Relaxed structures from a DFT study of F on O's site next to Hf on Al's site in Al2O3 (C2/m)

They can include metastable forms and reference structures, such as a clean host or a free molecule. Learned potentials proposed many of the starting structures, and made any amorphous part.

A periodic cell (Al75FHfO113, charge -2), relaxed in DD-r2SCAN (33.2% exact exchange):
190
Lattice="1.3586 11.5454 -5.41 -10.3475 5.7727 -5.41 3.1359 7.2159 10.82" pbc="T T T"
Al -8.325 17.306 -9.215
O -7.943 11.547 -7.513
O -7.929 14.436 -7.531
O -7.932 17.332 -7.522
Al -5.166 12.964 -7.032
Al -5.139 15.864 -7.014
O -4.238 14.399 -6.784
O -4.24 11.521 -6.736
Al -8.263 10.11 -6.379
Al -8.25 12.997 -6.39
Al -2.399 14.412 -6.421
Al -8.239 15.889 -6.405
O -6.44 10.1 -5.773
O -0.578 11.509 -5.778
O -6.435 12.982 -5.781
O -6.431 15.877 -5.789
O -6.438 18.761 -5.77
O -2.701 15.764 -5.193
O -2.565 10.082 -5.052
O -2.587 12.921 -5.079
O -8.375 14.465 -5.066
O -8.393 8.646 -5.047
O -8.406 11.55 -5.045
Al -0.74 12.933 -4.462
Al -6.595 5.767 -4.426
Al -6.592 8.661 -4.428
Al -0.74 10.08 -4.423
Al -6.594 11.55 -4.43
Al -6.576 14.441 -4.433
Al -6.624 17.331 -4.419
Al -6.553 20.181 -4.392
O -4.778 8.673 -4.118
O 1.096 10.09 -4.1
O -4.776 11.554 -4.098
O 1.111 12.98 -4.093
O -4.779 14.436 -4.107
O -4.872 17.339 -4.133
Al -3.854 7.225 -3.848
Al -3.844 10.113 -3.815
Al -3.832 13.004 -3.811
Al -3.886 15.933 -3.8
F -2.621 17.225 -3.491
O -6.905 4.323 -3.305
O -6.907 7.215 -3.304
O -1.045 8.649 -3.295
O -6.913 10.106 -3.303
O -1.037 11.493 -3.306
O -6.924 12.991 -3.305
O -6.928 15.867 -3.287
O -6.929 18.761 -3.267
O -6.874 21.645 -3.278
O -1.144 14.161 -3.244
O -3.427 4.324 -2.162
O -3.45 7.244 -2.176
O -9.22 8.658 -2.093
O -3.454 10.104 -2.122
O -3.496 12.967 -2.105
O -3.674 15.794 -2.054
O -3.544 18.809 -2.06
Al -0.606 17.194 -1.706
Al -0.671 2.887 -1.58
Al -0.653 5.794 -1.622
Al -6.525 7.219 -1.598
Al -0.637 8.696 -1.601
Al -6.519 10.098 -1.608
Al -0.638 11.624 -1.615
Al -6.552 12.969 -1.603
Al -0.683 14.598 -1.62
Al -6.5 15.866 -1.593
Al -6.502 18.77 -1.588
Al -6.513 21.662 -1.586
O -5.581 5.779 -1.364
O 0.256 4.34 -1.294
O 0.288 7.237 -1.34
O -5.592 8.664 -1.343
O 0.285 10.149 -1.322
O -5.603 11.539 -1.315
O 0.278 13.072 -1.302
O -5.645 14.392 -1.262
O -5.613 17.323 -1.268
O -5.604 20.227 -1.276
Al -3.755 5.798 -1.06
O 0.428 15.856 -1.051
Al -3.754 8.656 -0.996
Al -3.768 11.539 -0.987
Al 2.087 13.017 -0.971
Al -3.805 14.399 -0.959
Al -3.764 17.303 -0.982
Al -3.774 20.213 -0.973
O -1.969 5.875 -0.47
O -1.956 2.776 -0.39
O -1.908 8.709 -0.368
O -1.93 11.569 -0.374
O -1.951 17.319 -0.357
O -7.76 10.104 -0.334
O -7.795 12.99 -0.332
O -1.964 14.44 -0.345
O -3.92 7.304 0.265
O -3.91 10.126 0.354
O 1.937 11.555 0.365
O -3.926 12.98 0.37
O 1.999 14.412 0.416
O -3.935 15.871 0.404
O -3.926 18.766 0.388
O -3.913 21.649 0.363
Al -1.991 7.264 1.002
Al -2.08 10.126 0.968
Al -7.936 11.551 1.018
Al -2.093 13.009 0.968
Al -2.113 15.879 0.973
Al -2.106 18.734 0.958
Hf -2.226 4.511 1.284
O -0.146 7.302 1.26
O -6.092 8.611 1.324
O -0.246 10.129 1.319
O -6.113 11.531 1.328
O -0.27 13.01 1.321
O -6.126 14.429 1.345
O -6.135 17.319 1.343
O -0.287 18.754 1.319
O -6.126 20.2 1.322
O -0.164 4.317 1.365
O -0.3 15.875 1.388
Al 0.713 2.857 1.632
Al 0.674 5.816 1.642
Al -5.116 7.13 1.604
Al 0.737 8.724 1.618
Al -5.189 10.069 1.598
Al 0.662 11.577 1.604
Al -5.196 12.981 1.608
Al 0.67 14.45 1.588
Al -5.203 15.876 1.623
Al 0.648 17.314 1.591
Al -5.195 18.757 1.613
Al -5.19 21.638 1.599
O -2.389 8.706 2.112
O -2.397 11.559 2.105
O -2.432 14.425 2.12
O -2.436 17.312 2.12
O -2.424 20.188 2.096
O 1.11 5.788 3.329
O 1.08 8.668 3.321
O -4.808 10.109 3.298
O 1.055 11.547 3.297
O -4.797 12.99 3.301
O 1.055 14.432 3.293
O -4.806 15.884 3.314
O 1.049 17.311 3.293
O 1.037 20.177 3.275
Al -2.003 8.607 3.809
Al -2.01 11.522 3.799
Al -2.016 14.414 3.8
Al -2.031 17.298 3.803
O -1.067 7.182 4.137
O -1.082 10.079 4.096
O -6.933 11.554 4.109
O -1.083 12.973 4.091
O -6.925 14.438 4.106
O -1.096 15.859 4.102
Al 0.743 10.102 4.433
Al -5.107 11.544 4.419
Al 0.746 12.991 4.415
Al -5.109 14.434 4.427
Al 0.732 15.873 4.414
Al 0.721 18.75 4.417
Al 0.815 4.327 4.471
Al 0.734 7.21 4.456
O -3.299 8.659 5.041
O -3.294 11.54 5.037
O 2.551 12.995 5.05
O -3.294 14.423 5.042
O 2.556 10.11 5.062
O 2.549 15.875 5.052
O 0.626 5.796 5.834
O 0.585 8.667 5.791
O 0.58 11.545 5.763
O -5.267 12.981 5.774
O 0.577 14.43 5.758
Al 2.402 8.662 6.41
Al -3.457 10.086 6.389
Al 2.399 11.541 6.397
Al 2.396 14.427 6.394
O -1.636 10.097 6.705
O -1.636 12.987 6.698
Al -0.716 8.649 7
Al -0.708 11.542 6.984
O 2.106 7.226 7.548
O 2.091 10.105 7.536
O 2.088 12.989 7.508
Al 2.49 7.226 9.236

A periodic cell (Al75FHfO113), relaxed in r2SCAN:
190
Lattice="1.3651 11.64 -5.4524 -10.4439 5.82 -5.4524 3.1743 7.275 10.9047" pbc="T T T"
Al -8.393 17.439 -9.283
O -8.036 11.639 -7.584
O -8.017 14.552 -7.585
O -7.996 17.465 -7.574
Al -5.206 13.088 -7.074
Al -5.209 16.003 -7.069
O -4.275 11.628 -6.789
O -4.266 14.546 -6.784
Al -8.331 13.098 -6.457
Al -2.429 14.513 -6.461
Al -8.34 10.186 -6.449
Al -8.324 16.016 -6.449
O -6.502 10.186 -5.822
O -0.581 11.604 -5.829
O -6.504 13.094 -5.83
O -6.497 15.998 -5.815
O -6.486 18.904 -5.798
O -8.471 8.726 -5.095
O -2.583 10.169 -5.098
O -8.48 11.653 -5.098
O -2.604 13.053 -5.115
O -8.5 14.553 -5.084
O -2.699 16.042 -5.054
Al -6.651 5.814 -4.459
Al -6.648 8.731 -4.467
Al -0.74 10.143 -4.47
Al -6.649 11.641 -4.47
Al -0.725 12.975 -4.501
Al -6.681 14.541 -4.461
Al -6.671 17.477 -4.451
Al -6.639 20.365 -4.413
O -4.819 8.734 -4.137
O 1.108 10.169 -4.134
O -4.822 11.638 -4.142
O 1.129 13.085 -4.121
O -4.851 14.514 -4.145
O -4.841 17.503 -4.141
Al -3.882 7.278 -3.861
Al -3.878 10.188 -3.861
Al -3.874 13.085 -3.849
Al -4.023 16.006 -3.83
O -6.973 4.358 -3.324
O -6.979 7.275 -3.332
O -1.063 8.711 -3.335
O -6.987 10.191 -3.334
O -1.047 11.567 -3.334
O -6.999 13.088 -3.326
O -1.121 14.239 -3.277
O -6.954 16.005 -3.317
O -6.958 18.909 -3.29
O -6.951 21.836 -3.3
O -3.484 7.3 -2.158
O -3.496 10.21 -2.154
O -3.545 16.01 -2.152
O -3.466 4.372 -2.096
O -9.301 8.719 -2.098
O -3.501 13.103 -2.139
O -3.488 18.914 -2.142
Al -0.629 8.772 -1.65
Al -0.675 2.901 -1.598
Al -0.678 5.842 -1.599
Al -6.595 7.282 -1.619
Al -6.581 10.201 -1.625
Al -0.646 11.697 -1.628
Al -6.588 13.102 -1.615
Al -0.654 14.662 -1.604
Al -6.578 16.008 -1.6
Al -6.563 18.916 -1.589
Al -6.555 21.826 -1.6
Al -0.633 17.223 -1.546
O -5.657 8.743 -1.352
O 0.236 4.374 -1.279
O -5.644 5.829 -1.343
O 0.267 7.298 -1.317
O 0.289 10.225 -1.332
O -5.645 11.651 -1.334
O 0.29 13.146 -1.314
O -5.646 14.55 -1.323
O -5.638 17.458 -1.302
O -5.623 20.371 -1.312
Al -3.817 5.867 -1.017
Al -3.831 8.77 -1.042
Al -3.802 11.663 -1.008
Al 2.115 13.104 -0.967
Al -3.799 14.554 -0.995
O 0.451 15.926 -0.985
Al -3.792 17.461 -0.99
Al -3.78 20.368 -1.003
O -1.976 2.815 -0.359
O -1.947 8.814 -0.432
O -1.953 11.674 -0.381
O -7.86 13.113 -0.352
O -1.97 14.566 -0.351
O -1.98 5.945 -0.347
O -7.827 10.195 -0.334
O -1.968 17.448 -0.331
O -3.984 7.363 0.301
O -3.951 10.221 0.343
O 1.96 11.64 0.377
O -3.953 13.106 0.358
O 2.024 14.512 0.434
O -3.965 16.007 0.365
O -3.952 18.915 0.361
O -3.934 21.814 0.359
Al -2.086 7.492 0.832
Al -2.112 10.274 0.975
Al -8.005 11.658 1.024
Al -2.113 13.131 0.985
Al -2.133 16.01 1.017
Al -2.116 18.902 0.987
Hf -2.186 4.387 1.308
O -0.284 7.265 1.331
O -6.172 8.754 1.329
O -0.269 10.206 1.308
O -6.169 11.658 1.332
O -0.274 13.112 1.329
O -6.181 14.558 1.33
O -6.191 17.461 1.337
O -0.277 18.904 1.312
O -6.178 20.364 1.327
O -0.155 4.368 1.404
O -0.303 16.01 1.421
Al -5.242 7.301 1.597
Al 0.651 8.745 1.616
Al -5.23 10.206 1.607
Al 0.663 11.659 1.616
Al -5.233 13.111 1.613
Al 0.673 14.563 1.61
Al -5.247 16.01 1.615
Al 0.668 17.454 1.616
Al -5.241 18.909 1.609
Al -5.224 21.812 1.606
Al 0.751 2.867 1.654
Al 0.751 5.86 1.654
F -2.683 6.329 2.067
O -2.402 8.817 2.083
O -2.428 11.678 2.128
O -2.459 14.554 2.143
O -2.467 17.465 2.144
O -2.428 20.366 2.122
O 1.043 8.713 3.323
O -4.827 10.187 3.314
O 1.057 11.628 3.326
O -4.835 13.099 3.321
O 1.071 14.538 3.325
O -4.856 16.013 3.324
O 1.072 17.454 3.323
O 1.056 20.351 3.305
O 1.121 5.816 3.357
Al -2.024 8.66 3.804
Al -2.022 11.615 3.837
Al -2.025 14.535 3.839
Al -2.036 17.447 3.838
O -1.12 7.162 4.072
O -1.102 10.142 4.123
O -6.979 11.638 4.136
O -1.091 13.078 4.133
O -6.988 14.553 4.141
O -1.096 15.995 4.139
Al 0.749 15.994 4.446
Al 0.737 18.895 4.444
Al 0.847 4.35 4.517
Al 0.731 7.254 4.479
Al 0.735 10.171 4.461
Al -5.141 11.638 4.452
Al 0.748 13.088 4.456
Al -5.147 14.548 4.454
O -3.311 8.712 5.069
O 2.569 10.182 5.094
O -3.313 11.632 5.085
O 2.58 13.088 5.101
O -3.316 14.545 5.085
O 2.587 15.992 5.086
O 0.577 8.722 5.813
O 0.586 11.634 5.828
O -5.301 13.085 5.816
O 0.591 14.542 5.813
O 0.634 5.851 5.868
Al -3.472 10.178 6.438
Al 2.423 14.533 6.446
Al 2.423 8.73 6.451
Al 2.414 11.634 6.46
O -1.635 10.189 6.787
O -1.638 13.089 6.786
Al -0.714 8.721 7.055
Al -0.695 11.639 7.086
O 2.125 7.291 7.6
O 2.1 10.183 7.597
O 2.098 13.092 7.598
Al 2.534 7.272 9.295

A periodic cell (Al75FHfO113, charge -1, net moment 1 μB), relaxed in r2SCAN:
190
Lattice="1.3651 11.64 -5.4524 -10.4439 5.82 -5.4524 3.1743 7.275 10.9047" pbc="T T T"
Al -8.412 17.454 -9.288
O -8.02 11.636 -7.578
O -8.006 14.548 -7.591
O -8.002 17.463 -7.584
Al -5.214 13.077 -7.084
Al -5.195 15.996 -7.067
O -4.276 11.625 -6.78
O -4.277 14.524 -6.829
Al -2.427 14.532 -6.476
Al -8.312 16.008 -6.456
Al -8.337 10.188 -6.439
Al -8.323 13.098 -6.448
O -6.5 10.183 -5.821
O -0.59 11.615 -5.815
O -6.496 13.089 -5.825
O -6.494 16.002 -5.83
O -6.501 18.917 -5.817
O -2.713 15.893 -5.231
O -8.476 8.721 -5.089
O -2.589 10.174 -5.087
O -8.48 11.647 -5.089
O -2.599 13.051 -5.091
O -8.464 14.57 -5.101
Al -6.66 5.816 -4.457
Al -6.655 8.733 -4.463
Al -0.749 10.172 -4.458
Al -6.653 11.644 -4.465
Al -0.752 13.059 -4.474
Al -6.644 14.557 -4.461
Al -6.681 17.468 -4.446
Al -6.623 20.352 -4.435
O -4.905 17.481 -4.16
O -4.823 8.744 -4.147
O 1.098 10.178 -4.13
O -4.823 11.648 -4.129
O 1.104 13.096 -4.114
O -4.825 14.558 -4.133
Al -3.89 7.285 -3.878
Al -3.882 10.196 -3.845
Al -3.883 13.11 -3.837
Al -3.918 16.06 -3.828
F -2.6 17.365 -3.529
O -6.97 4.361 -3.327
O -6.975 7.278 -3.328
O -1.057 8.723 -3.324
O -6.984 10.189 -3.329
O -1.051 11.607 -3.321
O -6.989 13.094 -3.328
O -6.99 15.997 -3.312
O -6.997 18.919 -3.301
O -6.951 21.82 -3.311
O -1.12 14.374 -3.227
O -3.451 4.367 -2.174
O -3.478 7.304 -2.188
O -9.335 8.723 -2.114
O -3.482 10.192 -2.14
O -3.514 13.079 -2.122
O -3.652 15.921 -2.073
O -3.563 18.96 -2.082
Al -0.674 2.903 -1.594
Al -0.653 5.831 -1.636
Al -6.582 7.281 -1.613
Al -0.638 8.747 -1.624
Al -6.582 10.184 -1.621
Al -0.651 11.66 -1.616
Al -6.605 13.078 -1.614
Al -6.567 15.997 -1.606
Al -6.561 18.921 -1.607
Al -6.573 21.835 -1.604
Al -0.655 14.576 -1.547
O -5.633 5.828 -1.364
O -5.643 8.738 -1.352
O 0.257 4.369 -1.301
O 0.287 7.283 -1.34
O 0.293 10.201 -1.329
O -5.651 11.635 -1.326
O 0.293 13.103 -1.293
O -5.688 14.517 -1.282
O -5.655 17.46 -1.293
O -5.652 20.387 -1.294
O 0.358 15.969 -1.193
Al -3.8 5.848 -1.082
Al -3.798 8.74 -1.014
Al -3.804 11.637 -0.996
Al 2.126 13.1 -0.983
Al -3.841 14.518 -0.967
Al -3.798 17.447 -0.99
Al -3.808 20.379 -0.986
O -1.966 2.817 -0.377
O -1.982 5.923 -0.444
O -1.924 8.781 -0.379
O -1.951 11.657 -0.369
O -1.953 17.451 -0.382
O -7.845 10.184 -0.348
O -7.869 13.092 -0.341
O -1.975 14.546 -0.34
O -3.94 7.373 0.275
O -3.944 10.208 0.358
O 1.96 11.643 0.369
O -3.959 13.088 0.376
O 1.989 14.54 0.395
O -3.959 16 0.403
O -3.951 18.91 0.387
O -3.947 21.826 0.364
Al -2.03 7.383 0.955
Al -2.104 10.224 0.983
Al -8.014 11.639 1.016
Al -2.117 13.112 1
Al -2.124 16.009 0.989
Al -2.118 18.898 0.971
Hf -2.234 4.556 1.254
O -0.188 7.337 1.288
O -6.149 8.685 1.328
O -0.256 10.209 1.327
O -6.175 11.625 1.332
O -0.272 13.114 1.333
O -6.183 14.546 1.348
O -6.186 17.459 1.345
O -0.283 18.91 1.327
O -6.177 20.366 1.331
O -0.174 4.37 1.365
O -0.285 16.002 1.357
Al 0.713 2.889 1.636
Al 0.703 5.865 1.647
Al -5.166 7.201 1.616
Al 0.722 8.783 1.625
Al -5.24 10.156 1.609
Al 0.67 11.666 1.615
Al -5.249 13.085 1.62
Al 0.679 14.562 1.615
Al -5.249 16.004 1.63
Al 0.655 17.458 1.612
Al -5.239 18.91 1.619
Al -5.236 21.818 1.61
O -2.412 8.772 2.126
O -2.422 11.656 2.131
O -2.442 14.55 2.141
O -2.435 17.457 2.131
O -2.44 20.356 2.116
O 1.087 8.74 3.338
O -4.845 10.191 3.32
O 1.069 11.644 3.321
O -4.837 13.094 3.324
O 1.071 14.554 3.324
O -4.846 16.01 3.334
O 1.062 17.456 3.321
O 1.054 20.348 3.308
O 1.097 5.833 3.352
Al -1.971 5.776 3.747
Al -2.021 8.707 3.841
Al -2.024 11.631 3.839
Al -2.028 14.542 3.838
Al -2.036 17.448 3.834
O -1.087 10.177 4.127
O -6.993 11.645 4.137
O -1.086 13.089 4.127
O -6.986 14.549 4.138
O -1.095 15.997 4.132
O -1.068 7.275 4.169
Al 0.792 4.358 4.492
Al 0.751 7.28 4.485
Al 0.754 10.189 4.463
Al -5.151 11.638 4.451
Al 0.758 13.098 4.451
Al -5.151 14.548 4.457
Al 0.747 16.006 4.453
Al 0.738 18.908 4.459
O -3.323 8.732 5.081
O 2.581 10.191 5.101
O -3.321 11.638 5.081
O 2.581 13.1 5.089
O -3.32 14.545 5.084
O 2.578 16.008 5.091
O 0.596 8.737 5.834
O 0.593 11.642 5.809
O -5.311 13.092 5.819
O 0.591 14.551 5.806
O 0.611 5.823 5.854
Al -3.481 10.175 6.444
Al 2.426 11.635 6.449
Al 2.427 14.546 6.441
Al 2.425 8.732 6.463
O -1.642 10.182 6.763
O -1.644 13.096 6.758
Al -0.706 11.639 7.039
Al -0.712 8.723 7.059
O 2.118 7.277 7.601
O 2.114 10.187 7.596
O 2.112 13.096 7.571
Al 2.515 7.279 9.304

A periodic cell (Al75FHfO113, charge -2), relaxed in r2SCAN:
190
Lattice="1.3651 11.64 -5.4524 -10.4439 5.82 -5.4524 3.1743 7.275 10.9047" pbc="T T T"
Al -8.41 17.45 -9.287
O -8.022 11.641 -7.572
O -8.008 14.554 -7.59
O -8.011 17.475 -7.582
Al -5.217 13.071 -7.086
Al -5.19 15.994 -7.069
O -4.283 11.616 -6.786
O -4.281 14.518 -6.834
Al -2.425 14.531 -6.473
Al -8.318 16.019 -6.457
Al -8.341 10.193 -6.431
Al -8.33 13.103 -6.442
O -6.503 10.182 -5.818
O -0.589 11.604 -5.824
O -6.498 13.088 -5.827
O -6.494 16.007 -5.835
O -6.501 18.914 -5.816
O -2.723 15.891 -5.231
O -8.473 8.718 -5.085
O -2.592 10.165 -5.09
O -8.485 11.644 -5.084
O -2.614 13.028 -5.118
O -8.453 14.583 -5.105
Al -6.657 5.813 -4.459
Al -6.655 8.732 -4.46
Al -0.752 10.164 -4.455
Al -6.657 11.645 -4.462
Al -0.75 13.041 -4.498
Al -6.638 14.559 -4.466
Al -6.684 17.473 -4.452
Al -6.616 20.347 -4.424
O -4.824 8.743 -4.15
O -4.915 17.479 -4.165
O 1.101 10.174 -4.133
O -4.823 11.647 -4.131
O 1.115 13.088 -4.127
O -4.824 14.553 -4.139
Al -3.893 7.284 -3.879
Al -3.883 10.195 -3.845
Al -3.872 13.109 -3.842
Al -3.922 16.061 -3.829
F -2.639 17.366 -3.515
O -6.969 4.358 -3.33
O -6.969 7.273 -3.329
O -1.056 8.72 -3.319
O -6.976 10.188 -3.328
O -1.048 11.591 -3.331
O -6.987 13.098 -3.331
O -1.154 14.286 -3.274
O -6.99 15.997 -3.312
O -6.991 18.915 -3.293
O -6.939 21.823 -3.303
O -3.462 4.359 -2.179
O -3.481 7.302 -2.194
O -9.304 8.729 -2.113
O -3.486 10.186 -2.139
O -3.527 13.074 -2.123
O -3.708 15.923 -2.069
O -3.578 18.963 -2.077
Al -0.617 17.331 -1.724
Al -0.676 2.91 -1.593
Al -0.659 5.84 -1.634
Al -6.581 7.277 -1.61
Al -0.643 8.766 -1.612
Al -6.575 10.18 -1.62
Al -0.643 11.72 -1.627
Al -6.61 13.075 -1.615
Al -0.693 14.725 -1.634
Al -6.557 15.996 -1.606
Al -6.559 18.924 -1.6
Al -6.571 21.839 -1.598
O -5.63 5.825 -1.372
O -5.642 8.735 -1.353
O 0.259 4.374 -1.303
O 0.288 7.295 -1.348
O 0.286 10.232 -1.331
O -5.652 11.634 -1.325
O 0.278 13.182 -1.315
O -5.696 14.51 -1.273
O -5.663 17.465 -1.277
O -5.655 20.392 -1.286
Al -3.787 5.845 -1.07
O 0.435 15.988 -1.064
Al -3.788 8.726 -1.005
Al -3.801 11.633 -0.997
Al 2.103 13.124 -0.982
Al -3.84 14.517 -0.967
Al -3.799 17.445 -0.989
Al -3.809 20.378 -0.983
O -1.988 5.916 -0.475
O -1.973 2.798 -0.397
O -1.926 8.778 -0.369
O -1.948 11.663 -0.378
O -1.971 17.462 -0.358
O -7.829 10.187 -0.337
O -7.865 13.097 -0.335
O -1.983 14.557 -0.347
O -3.957 7.363 0.266
O -3.944 10.209 0.358
O 1.956 11.65 0.368
O -3.96 13.086 0.373
O 2.018 14.529 0.419
O -3.969 16.001 0.409
O -3.961 18.92 0.392
O -3.946 21.827 0.366
Al -2.007 7.32 1.019
Al -2.097 10.208 0.978
Al -8.005 11.647 1.027
Al -2.109 13.116 0.978
Al -2.131 16.009 0.983
Al -2.123 18.888 0.968
Hf -2.245 4.548 1.294
O -0.147 7.359 1.274
O -6.146 8.683 1.334
O -0.247 10.212 1.329
O -6.167 11.627 1.338
O -0.27 13.116 1.33
O -0.288 18.907 1.329
O -6.179 20.367 1.333
O -0.173 4.355 1.373
O -6.179 14.547 1.355
O -0.301 16.005 1.396
O -6.187 17.461 1.353
Al 0.715 2.882 1.644
Al -5.162 7.191 1.615
Al 0.743 8.794 1.631
Al -5.235 10.153 1.61
Al 0.668 11.671 1.616
Al -5.242 13.088 1.62
Al 0.676 14.568 1.6
Al -5.249 16.007 1.636
Al 0.654 17.456 1.602
Al -5.241 18.912 1.625
Al -5.236 21.816 1.612
Al 0.681 5.863 1.654
O -2.41 8.779 2.131
O -2.415 11.654 2.122
O -2.45 14.544 2.138
O -2.454 17.454 2.139
O -2.442 20.354 2.114
O 1.092 8.739 3.347
O -4.848 10.192 3.323
O 1.067 11.642 3.322
O -4.837 13.096 3.326
O 1.067 14.551 3.318
O -4.846 16.014 3.34
O 1.06 17.453 3.318
O 1.047 20.342 3.3
O 1.125 5.835 3.352
Al -2.016 8.676 3.84
Al -2.022 11.616 3.828
Al -2.029 14.532 3.831
Al -2.043 17.44 3.834
O -1.087 10.161 4.129
O -6.99 11.648 4.142
O -1.088 13.079 4.124
O -6.981 14.556 4.138
O -1.101 15.99 4.135
O -1.072 7.239 4.167
Al 0.757 13.097 4.447
Al 0.743 16.003 4.447
Al 0.828 4.363 4.502
Al 0.743 7.269 4.488
Al 0.754 10.185 4.466
Al -5.148 11.639 4.452
Al -5.149 14.552 4.46
Al 0.731 18.904 4.45
O -3.324 8.73 5.08
O 2.583 10.193 5.101
O -3.318 11.634 5.076
O 2.578 13.102 5.089
O -3.319 14.541 5.082
O 2.576 16.005 5.092
O 0.596 8.739 5.836
O 0.592 11.64 5.809
O -5.307 13.087 5.82
O 0.588 14.549 5.804
O 0.638 5.844 5.88
Al -3.48 10.169 6.44
Al 2.426 11.636 6.449
Al 2.424 14.546 6.446
Al 2.429 8.733 6.462
O -1.644 13.094 6.75
O -1.644 10.18 6.757
Al -0.709 11.636 7.038
Al -0.717 8.72 7.054
O 2.132 7.286 7.608
O 2.118 10.189 7.595
O 2.115 13.095 7.568
Al 2.523 7.285 9.308
